DFT results

We ran DFT-r2SCAN on a nearest-neighbor Va_{Zr}–H_{i} pair in monoclinic zirconium dioxide (P2_1/c) (charge -3, C1 symmetry, atom: the defect's H, with 1 O as neighbours) (remark: the structure may be metastable in r2SCAN) and found that its distance H···O (to the nearest acceptor that the O-H faces) is 1.83 Å, its distance O···O (to the nearest acceptor that the O-H faces) is 2.75 Å and its angle O-H···O (to the nearest acceptor that the O-H faces) is 153 degrees.
We ran DFT-r2SCAN on a nearest-neighbor Li_{Ga}–H_{i} pair in monoclinic gallium(III) oxide (charge -1, at a 4-fold site of Ga, Cs symmetry, atom: the defect's H, with 1 O as neighbours) and found that its distance H···O (to the nearest acceptor that the O-H faces) is 2.24 Å, its distance O···O (to the nearest acceptor that the O-H faces) is 3.04 Å and its angle O-H···O (to the nearest acceptor that the O-H faces) is 140 degrees.
We ran DFT-r2SCAN on a nearest-neighbor La_{Al}–H_{i} pair in alpha-aluminum oxide (charge +1, C1 symmetry, atom: the defect's H, with 1 O as neighbours) and found that its distance H···O (to the nearest acceptor that the O-H faces) is 1.78 Å, its distance O···O (to the nearest acceptor that the O-H faces) is 2.56 Å and its angle O-H···O (to the nearest acceptor that the O-H faces) is 133 degrees.
When a vacancy of Si next to interstitial H in α-quartz SiO2 (P3221) (charge -3, C1 symmetry, atom: the defect's H, with 1 O as neighbours) is calculated with DFT-r2SCAN (remark: may depend on the cell's size and k-points), the distance H···O (to the nearest acceptor that the O-H faces) is 1.44 Å, the distance O···O (to the nearest acceptor that the O-H faces) is 2.48 Å and the angle O-H···O (to the nearest acceptor that the O-H faces) is 169 degrees.
We ran DFT-r2SCAN on a nearest-neighbor Va_{Ti}–H_{i} pair in anatase titanium dioxide (I4_1/amd) (charge -3, C1 symmetry, atom: the defect's H, with 1 O as neighbours) and found that its distance H···O (to the nearest acceptor that the O-H faces) is 1.73 Å, its distance O···O (to the nearest acceptor that the O-H faces) is 2.69 Å and its angle O-H···O (to the nearest acceptor that the O-H faces) is 163 degrees.
We ran DFT-r2SCAN on Ti on Hf's site next to interstitial H in HfSiO4 (I41/amd) (charge +1, C1 symmetry, atom: the defect's H, with 1 O as neighbours) and found that its distance H···O (to the nearest acceptor that the O-H faces) is 2.02 Å, its distance O···O (to the nearest acceptor that the O-H faces) is 2.96 Å and its angle O-H···O (to the nearest acceptor that the O-H faces) is 159 degrees.
We ran DFT-r2SCAN on a nearest-neighbor Va_{In}–H_{i} pair in bixbyite indium(III) oxide (Ia-3) (charge -2, C1 symmetry, atom: the defect's H, with 1 O as neighbours) and found that its distance H···O (to the nearest acceptor that the O-H faces) is 1.93 Å, its distance O···O (to the nearest acceptor that the O-H faces) is 2.82 Å and its angle O-H···O (to the nearest acceptor that the O-H faces) is 148 degrees.
We ran HSE06 at r2SCAN's lattice on a nearest-neighbor H_{i}–O_{i} pair in IGZO (P2/m) (Ga/Zn row ordering, q = -1, point group C1, approximately Cs) (remark: the defect has a further local mode, which wasn't calculated) and found that its distance H···O (to the nearest acceptor that the defect's H faces) is 1.995 Å and its bond length O-H (at the defect) is 0.956 Å.